We ran RPBE-D3//r²SCAN+rVV10 on VCp2 adsorbed on hydroxylated α-Al2O3(0001), with 15.3 bridging OH per nm² (coverage 0.73 per nm², intact) (remark: not checked against measurements) and found that its adsorption energy E_ads (negative = exothermic) is -0.84 eV. We ran RPBE-D3//r²SCAN+rVV10 on SnMe(NMe2)3 adsorbed on α-cristobalite SiO2(101) with 4.9 single silanols per nm² (molecularly adsorbed at 0.61 per nm²) (remark: the same calculation in r2SCAN+rVV10 missed its lab check) and found that its adsorption energy E_ads (negative = exothermic) is -1.30 eV. When trisilylamine adsorbed on Si(100)-(2×1), with one NH2 and one H on each dimer, and every NH2 on the same side of the row (molecularly adsorbed at 0.85 per nm²) is calculated with RPBE-D3//r²SCAN+rVV10 (remark: not checked against measurements), the adsorption energy E_ads (negative = exothermic) is -0.47 eV. When TiCl4 adsorbed on aminated monoclinic HfO2(001), with 3.8 bridging NH2 and 3.8 bridging OH per nm² (coverage 0.95 per nm², intact) is calculated with RPA+rSE@PBEsol//r²SCAN+rVV10 (remark: not checked against measurements; the surface is metastable, as it has a lower form), the adsorption energy E_ads (negative = exothermic) is -2.05 eV. When Mo(C6H6)(CO)3* on Mo(110) is calculated with RPBE//rev-vdW-DF2 (remark: the same calculation in rev-vdW-DF2 missed its lab check), the E_ads (negative if bound) is -2.67 eV and the formation energy w.r.t. Mo(s) + CH4(g) + H2O(g) + H2(g) is 10.60 eV.